Within one-shot HSE06 on r²SCAN+rVV10 orbitals and geometries, a free-standing (001) film of 8 cation layers cut from tetragonal (P42/nmc) HfO2 (indexed on a 3.6 × 3.6 × 5.2 Å cell, bare) (remark: not checked against measurements) is found to have an E_surf (mean of both faces) of 1.34 J/m2, a ΔE vs. bulk monoclinic (P21/c) of 420.4 meV per cation and a bulk energy difference ΔE, parent phase minus monoclinic (P21/c) phase of 155.5 meV per cation.
an unsupported c-ZrO₂(111) film (P-43m, 4 cation layers) (adsorbate-free, no symmetry breaking allowed) was studied in PBEsol on r²SCAN+rVV10 geometries (remark: not checked against measurements; keeps its phase only while its symmetry is held), where its E_surf (mean of both faces) equals 1.13 J/m2, its ΔE vs. bulk monoclinic (P21/c) equals 498.5 meV per cation and its magnitude of the vacuum-level step across the film equals 0.06 eV.
Within LDA on r²SCAN+rVV10 geometries, a polar o-phase (Pca21) Hf₀.₅Zr₀.₅O₂ (010) film with 4 layers of metal ions and vacuum on both sides (P ∥ c, alternating Hf/Zr planes, 2 H₂O(ads)/27 Å² on each face) (remark: the same calculation in r2SCAN+rVV10 missed its lab check) is found to have an E_surf (mean of both faces, relative to the crystal and free H2O at 0 K) of -0.42 J/m2 and an average adsorption energy E_ads per H₂O molecule, referenced to the clean slab (negative if favourable) of -2.014 eV.